## CsZn2BO3Cl2 in R32
DSH results
computed largest energy gap near the Fermi level: 8.441 eV
computed HOMO-LUMO gap: 8.441 eV

## LiLuS2(001) surface in I41/amd, t_film = 8.1 Å
DFT-HSE06 results
computed E_gap: 2.80 eV

## Sr2HfZrO6 in I4/m
WC results
mh* (harmonic average over directions): 2.342 m_e

## La2Ru3CoGa4 in C222, Ir substituting for Ru (site 2 of 3), 1 in 9
r2SCAN+SOC results
remark: doubtful: it includes the strain energy of another functional's geometry
substitution energy E_sub: -0.96 eV

## NbWSnS6 in Cm, sheet, 1 layer
r2SCAN+D3(BJ)-ATM results
workfunction: 5.87 eV

## IrNi in R-3m, Pt replacing Ni, substitution level 1/16
DFT-PBEsol results
substitution energy E_sub: 0.09 eV

## Chevrel-phase Mo3Se4, Te replacing Se (3-fold site), 6.25% Te doping
r2SCAN+D3(BJ)-ATM results
computed largest energy gap near the Fermi level: 1.046 eV
computed HOMO-LUMO gap: 0.064 eV
experiment: undoped Mo3Se4 (Chevrel phase, R-3): band gap 0 eV (a metal, no gap)

## Ba3Ti2MnO9 in P-3m1, neutral vacancy on the Ti sublattice, 30-atom host supercell
DFT-r2SCAN results
average outward displacement of the defect's nearest neighbors: 0.224 Å
maximum atomic displacement in the host lattice: 0.283 Å

## Cs2NaTiBr6 in Fm-3m
PET-OMat-S (machine-learned potential) results
cell volume per atom: 34.7 Å³ per atom

## Ca2Cu4SiGe(10-10) surface in P-3m1, t_film = 3.5 Å
PBEsol+D3 results
electronic density of states near the Fermi level (within about 0.2 eV): 0.445 states/eV per atom

## Y2Co2Zn in P4/mbm, Ag substituting for Zn, 1 in 6
DFT-PBEsol results
electronic density of states near the Fermi level (within about 0.4 eV): 0.939 states/eV per atom

## Na4AgCl5 in R-3m
TASK results
remark: doubtful
mh* (harmonic average over directions): 2.839 m_e

## PtAuAgZn in P4mm
r2SCAN+SOC results
electronic density of states near the Fermi level (within about 0.2 eV): 0.260 states/eV per atom
avg. Fermi velocity vF: 10.18 10⁵ m/s

## RbVOBr4 in C2, neutral Br interstitial, 28-atom cell, from the pure elements
HSE06+D3(BJ) results
remark: doubtful: it includes the strain energy of another functional's geometry
formation energy: 0.10 eV

## Ti5CuSb2 in C2/c
DFT-r2SCAN results
lattice parameter along the a axis: 11.59 Å
b-axis length: 10.40 Å
c-axis lattice parameter: 5.122 Å

## Rh4PdGa5 in P4/mmm
PET-OMat-S (machine-learned potential) results
lowest zone-centre optic mode frequency (negative when imaginary): 45.87 cm-1

## YTi2Al4 in I4/mmm, neutral vacancy on the Ti sublattice, 28 atoms per supercell, pure elements as reference
DFT (LDA) results
remark: doubtful: it includes the strain energy of another functional's geometry
formation energy: 2.68 eV

## BeZnSn2As4 in I-42m, neutral vacancy on the Sn sublattice, 32 atoms per supercell, pure elements as reference
DFT-r2SCAN results
formation energy: 3.94 eV

## Nb4AgSnC2 in P-6m2, neutral Sn interstitial, 32-atom cell, from the pure elements
DFT-PBEsol results
formation energy: 0.01 eV

## InGaSe2 in P3m1, sheet, 3 layers
r2SCAN+D4 results
remark: doubtful
VBM depth below vacuum: 5.56 eV

## Rh2CoCu2Al5(010) surface in Amm2, t_film = 4.2 Å
DFT-HSE06 results
remark: doubtful
workfunction: 4.69 eV

## Ta2V3Ni in R-3m, Mn substituting for Ta, 1 in 8
PET-OMat-S (machine-learned potential) results
substitution energy E_sub: 0.93 eV

## Hf5NbRu6(001) surface in Immm, t_film = 6.8 Å
PET-MAD-S 1.6 (machine-learned potential) results
surface energy σ: 2.49 J/m2

## K2CdO2(010) surface in Pbcn, t_film = 12.3 Å
r2SCAN+D3(BJ)-ATM results
E_vac − E_CBM: 1.97 eV